DFT results

DFT (LDA) run on Zr4Ga2S (C2/m) (remark: doubtful: it includes the strain energy of another functional's geometry) finished: E_f = -1.0 eV per atom
DFT-PBEsol run on Au4Ni (I4/mmm) finished: E_f = 0.0 eV per atom
DFT-PBEsol run on BaCa3O4 (Pm-3m) finished: E_f = -2.8 eV per atom
DFT-r2SCAN run on As6Ga4In3Sb (Cm) finished: E_f = -0.4 eV per atom
MACE-MPA-0 (machine-learned potential) run on As2In5P2Sb (P1), P1 order with 56% unlike pairs finished: E_f = -0.2 eV per atom
DFT-PBEsol run on BaCaO8Y2 (Cm) finished: E_f = -2.4 eV per atom
DFT-PBEsol run on AgAlKS4Tl (I-4) finished: E_f = -0.6 eV per atom
DFT (LDA) run on C4H10N4S2 (P21/c) (remark: doubtful: it includes the strain energy of another functional's geometry) finished: E_f = -0.3 eV per atom
r2SCAN+rVV10 run on Co3Ni4RuSi4 (Cc) (remark: doubtful: it includes the strain energy of another functional's geometry) finished: E_f = -0.4 eV per atom
AM05 run on MgHg4S4Se (Imm2) finished: E_f = -0.5 eV per atom
DFT (LDA) run on cubic Laves phase Al2La finished: E_f = -0.5 eV per atom [measured: formation enthalpy = -36 kcal/mol (298 K)]
TPSS run on RhIrNi2Al4 (Pmm2) (remark: doubtful: it includes the strain energy of another functional's geometry) finished: E_f = -0.8 eV per atom
rev-vdW-DF2 run on GaInSTe (R3m) finished: E_f = -0.4 eV per atom
PET-OMAD-S (machine-learned potential) run on Ag6AlGa3 (Cm) finished: E_f = 0.0 eV per atom
DFT-HSE06 run on Ag2GeS2Se2Zn (Fmm2) finished: E_f = -0.4 eV per atom
DFT-PBEsol run on AsBa2Na3Sb2Sr (Amm2) finished: E_f = -0.9 eV per atom
r2SCAN+SOC run on Cu2Se3 (Immm) (remark: doubtful: it includes the strain energy of another functional's geometry) finished: E_f = 0.0 eV per atom
PBEsol+D3(BJ) run on Ag2Al2STe3 (Pc), P1 order with 42% unlike pairs (remark: doubtful: it includes the strain energy of another functional's geometry) finished: E_f = -0.3 eV per atom
BEEF-vdW run on CsMnVF6 (P-31m) (remark: doubtful: it includes the strain energy of another functional's geometry) finished: E_f = -2.8 eV per atom
DFT-HSE06 run on Pd4Co4Si3Ge (I4mm) (remark: doubtful: a missing or small moment may come from starting with too little spin, or none) finished: E_f = -0.4 eV per atom
GAM run on Co2Ge2Ni (P4/mbm) finished: E_f = -0.2 eV per atom
DFT-PBEsol run on FeO6RuSr (P-31c) (remark: doubtful) finished: E_f = -1.6 eV per atom
DFT (LDA) run on As4HfNbTi4Zr2 (Amm2) (remark: doubtful: it includes the strain energy of another functional's geometry) finished: E_f = -1.0 eV per atom
DFT-r2SCAN run on Cu2Hg2Mg3P4 (P-3m1) finished: E_f = -0.2 eV per atom
SevenNet-0 (machine-learned potential) run on CuInSbSe4 (Imma) finished: E_f = -0.3 eV per atom
MACE-MPA-0 (machine-learned potential) run on Al4CoCu2 (C2/m) finished: E_f = -0.1 eV per atom
DFT-r2SCAN run on Ge5S2SeTe2 (R-3m) finished: E_f = -0.1 eV per atom
PET-OMAD-S+D3(BJ) (machine-learned potential) run on AlCdGaSSe2Te (P1) finished: E_f = -0.6 eV per atom
DFT-r2SCAN run on Al4N3P (Cm) finished: E_f = -1.2 eV per atom
DFT (LDA) run on Co3Al2Si (P-3m1) finished: E_f = -0.7 eV per atom
r2SCAN+rVV10 run on Au3Ag4Pd2In3 (P3m1) (remark: doubtful: it includes the strain energy of another functional's geometry) finished: E_f = -0.1 eV per atom
rev-vdW-DF2 run on AsGa2Te (P63/mmc) (remark: doubtful: it includes the strain energy of another functional's geometry) finished: E_f = -0.1 eV per atom